DFT results

We ran r²SCAN on Al9Co2La (space group I41/amd) and found that its mean Bader charge (La) is 1.31 e, its mean Bader charge (Co) is -3.53 e and its mean Bader charge (Al) is 0.64 e.
We ran r²SCAN+rVV10 on RuRb3Cl7 (space group P4/mbm) and found that its mean Bader charge (Rb) is 0.88 e, its mean Bader charge (Ru) is 1.43 e and its mean Bader charge (Cl) is -0.58 e.
When Hf2FeCo2IrAl2 (space group P-4m2) is calculated with r²SCAN, the mean Bader charge (Hf) is 1.51 e, the mean Bader charge (Fe) is -1.43 e, the mean Bader charge (Co) is -1.01 e, the mean Bader charge (Ir) is -2.69 e and the mean Bader charge (Al) is 1.56 e.
When Cs2Cu2Sb2Se5 (space group P-1) is calculated with r²SCAN+rVV10, the mean Bader charge (Cs) is 0.80 e, the mean Bader charge (Cu) is 0.37 e, the mean Bader charge (Sb) is 0.85 e and the mean Bader charge (Se) is -0.81 e.
When UTl2I2Br4 (space group C2/m) is calculated with r²SCAN+U, the mean Bader charge (Tl) is 0.73 e, the mean Bader charge (U) is 2.18 e, the mean Bader charge (I) is -0.58 e and the mean Bader charge (Br) is -0.62 e.
We ran r²SCAN+U on Cu2AgNaF8 (space group I-4) and found that its mean Bader charge (Na) is 0.92 e, its mean Bader charge (Ag) is 1.28 e, its mean Bader charge (Cu) is 1.50 e and its mean Bader charge (F) is -0.65 e.
When AlFeSc (space group Amm2) is calculated with r²SCAN, the mean Bader charge (Sc) is 1.44 e, the mean Bader charge (Fe) is -1.25 e and the mean Bader charge (Al) is -0.19 e.
We ran r²SCAN on URh2O6 (space group P42/mnm) and found that its mean Bader charge (Rh) is 1.48 e, its mean Bader charge (U) is 2.97 e and its mean Bader charge (O) is -0.99 e.
We ran r²SCAN on PbBa2F8 (space group Cm) and found that its mean Bader charge (Ba) is 1.74 e, its mean Bader charge (Pb) is 2.51 e and its mean Bader charge (F) is -0.75 e.
When AlIn2F9 (space group P321) is calculated with r²SCAN, the mean Bader charge (In) is 2.28 e, the mean Bader charge (Al) is 2.65 e and the mean Bader charge (F) is -0.80 e.
When SnCo3Te5 (space group P2/m) is calculated with r²SCAN, the mean Bader charge (Co) is 0.06 e, the mean Bader charge (Sn) is 0.46 e and the mean Bader charge (Te) is -0.13 e.
We ran r²SCAN+rVV10 on Hg3Sb2At2 (space group P-1) and found that its mean Bader charge (Hg) is 0.05 e, its mean Bader charge (Sb) is 0.20 e and its mean Bader charge (At) is -0.27 e.
We ran r²SCAN on K2Sb4O7 (space group C2/c) and found that its mean Bader charge (K) is 0.85 e, its mean Bader charge (Sb) is 1.88 e and its mean Bader charge (O) is -1.32 e.
When Ga2Cu4Ca3 (space group C2/m) is calculated with r²SCAN, the mean Bader charge (Ca) is 1.35 e, the mean Bader charge (Cu) is -0.70 e and the mean Bader charge (Ga) is -0.63 e.
When AgPt9V2 (space group P4/mmm) is calculated with r²SCAN, the mean Bader charge (V) is 1.44 e, the mean Bader charge (Pt) is -0.35 e and the mean Bader charge (Ag) is 0.28 e.
We ran r²SCAN on FeSn2 (space group Fddd) and found that its mean Bader charge (Fe) is 0.02 e and its mean Bader charge (Sn) is -0.01 e.
When PaLaTe4 (space group P21/m) is calculated with r²SCAN+rVV10, the mean Bader charge (La) is 1.70 e, the mean Bader charge (Pa) is 1.86 e and the mean Bader charge (Te) is -0.89 e.
When Ni2MgO4 (space group Pmmn) is calculated with r²SCAN+U, the mean Bader charge (Mg) is 1.77 e, the mean Bader charge (Ni) is 1.43 e and the mean Bader charge (O) is -1.16 e.
We ran r²SCAN on Zn3Ag8Ba3 (space group Immm) and found that its mean Bader charge (Ba) is 1.24 e, its mean Bader charge (Ag) is -0.47 e and its mean Bader charge (Zn) is 0.00 e.
When MoBe2RbF8 (space group R-3) is calculated with r²SCAN+U, the mean Bader charge (Rb) is 0.93 e, the mean Bader charge (Be) is 1.78 e, the mean Bader charge (Mo) is 2.23 e and the mean Bader charge (F) is -0.84 e.
We ran r²SCAN on LiGaSiO4 (space group R3) and found that its mean Bader charge (Li) is 0.90 e, its mean Bader charge (Ga) is 2.00 e, its mean Bader charge (Si) is 3.32 e and its mean Bader charge (O) is -1.56 e.
We ran r²SCAN+U on GaCuNaF6 (space group C2/c) and found that its mean Bader charge (Na) is 0.92 e, its mean Bader charge (Cu) is 1.45 e, its mean Bader charge (Ga) is 2.19 e and its mean Bader charge (F) is -0.76 e.
We ran r²SCAN on Cu4Mg2Y (space group I4/mmm) and found that its mean Bader charge (Y) is 1.68 e, its mean Bader charge (Mg) is 1.51 e and its mean Bader charge (Cu) is -1.17 e.
When MoW2Nb8 (space group C2/m) is calculated with r²SCAN, the mean Bader charge (Nb) is 0.31 e, the mean Bader charge (W) is -0.90 e and the mean Bader charge (Mo) is -0.69 e.